First-principles data

the gas-phase dissociative ionization e⁻ + GaMe3(AsH3) → GaMe2(AsH3) + CH3⁺ + 2 e⁻ by r2SCAN-D4//ωB97X-D3(BJ) (remark: not checked against measurements) => 0 K thermochemical threshold energy 13.10 eV
exit-channel complex of the gas-phase MoF5 + Zn(C2H5)2 → Mo(C2H5)F4 + Zn(C2H5)F ligand exchange, calculated as a doublet by PBE0-D3(BJ)//ωB97X-D3(BJ) (remark: not checked against measurements) => relative enthalpy at 298 K (vs. separated reactants) -144.1 kJ/mol
Ta4N3 (space group I4/mmm), W on Ta's site, an ordered alloy, the lowest of the inequivalent sites by PBEsol on r2SCAN geometries (remark: not checked against measurements) => heat of solution of tungsten (references: bulk W and bulk Ta) 1.35 eV
ceria (CeO2) (space group #225), Zn(Ce) defect by r2SCAN with HSE06 band edges (remark: r2SCAN misplaces the host's 4f levels; a charge may not be stable; the host's gap may be too narrow; the carriers probably lie mostly on the host's atoms) => (4+/3+) level relative to the valence band maximum 0.78 eV, (4+/3+) level's depth below the conduction band minimum 2.85 eV, (3+/2+) level relative to the valence band maximum 0.97 eV, (3+/2+) level's depth below the conduction band minimum 2.66 eV, (2+/+) level relative to the valence band maximum 0.98 eV, (2+/+) level's depth below the conduction band minimum 2.65 eV
Sc in place of Al paired with a vacancy of N at the 180° domain wall on (10-10) in wurtzite AlN, the zigzag inversion boundary IDB*, charge +1, defect at (0.333, 0.667, 0) and (0.333, 0.667, 0.5) of the non-polar parent's cell, one defect per 93 Å² of wall, wall moving held flat by r2SCAN on r2SCAN+rVV10 geometries (remark: not checked against measurements) => barrier to domain-wall motion in the defect-free reference, same wall area 3.110 eV
Zn segregant at the N-terminated Cu(111)/TiN(111) coincidence interface, one solute per 0.66 nm² of interface, lattice-matched at 4:3 surface cells with a 30° twist, mismatch strain of -2.4% and -2.4% taken up by TiN by r2SCAN (remark: this method missed its lab check; an idealized interface, with no sites tried inside the TiN) => Δ(2γ_int) per solute atom in the Rice-Wang model, solute on the Cu fracture surface (negative = embrittling) -0.24 eV, change in ideal work of separation per area, solute remaining on the Cu surface -0.06 J/m²
zinc blende indium phosphide (space group #216), O(i) defect, in the q = 0 charge state by r2SCAN => Bader charge on a single In atom at 3.5 Å from the defect centre 0.78 e, Bader charge on a single P atom at 3.7 Å from the defect centre -0.81 e, Bader charge on a single In atom at 3.8 Å from the defect centre 0.84 e, Bader charge on a single P atom at 3.8 Å from the defect centre -0.81 e, Bader charge on a single In atom at 3.9 Å from the defect centre 0.84 e, Bader charge on a single P atom at 3.9 Å from the defect centre -0.83 e
SiOCH, modeled as methylated amorphous SiO2 with 2.8 Si-CH3 and 1.4 OH per nm², reaction O-H* + CoCp(CO)2 → O-Co(CO)2* + CpH (CoCp(CO)2 = dicarbonyl(cyclopentadienyl)cobalt), 1.45 nm² periodic slab, gas held at 10 Pa by transition-state theory on r2SCAN+rVV10 (remark: not checked against measurements; a structure isn't fully relaxed; one patch of a glass that a learned potential made; the slab may have a lower form) => Arrhenius activation energy for desorption of the gaseous product at 250 °C 0.72 eV, log₁₀ of the Arrhenius prefactor for desorption of the gaseous reaction product, in s⁻¹, at 250 °C 17.2, common logarithm of k_des in s⁻¹ for the volatile product at 250 °C 10.3
substitutional Mn on the Rh site at the Σ3 (112)[1-10] symmetric tilt grain boundary of CsCl-type RhAl, 1 solute atom per 0.87 nm² by PBEsol (remark: not checked against measurements) => Rice-Wang change in work of separation per solute atom, solute at its most stable site on either fracture surface (negative if embrittling) -0.50 eV
Zn(C2H5)(acac)/Ru(0001), acac: acetylacetonate by optB88-vdW//rev-vdW-DF2 (remark: the same calculation in rev-vdW-DF2 missed its lab check on binding energies) => Gibbs adsorption energy within the harmonic approximation at 200 °C and 10 Pa -0.99 eV, Gibbs adsorption energy within the harmonic approximation at 300 °C and 10 Pa -0.66 eV, Gibbs adsorption energy within the harmonic approximation at 400 °C and 10 Pa -0.34 eV
cubic boron nitride (space group #216), Cu(i) defect by HSE06 (remark: a lower state may be missing; not converged with the cell's size; less sure for a partly filled d or f shell; the host's gap may be too narrow; this method missed its lab check) => (+/-) level relative to the valence band maximum 4.05 eV, (+/-) level's depth below the conduction band minimum 1.74 eV
gas-phase reaction SiH2F2 → SiF2 + H2 by RPBE//PBE0-D3(BJ) (remark: not checked against measurements) => enthalpy of reaction at 298 K 115.2 kJ/mol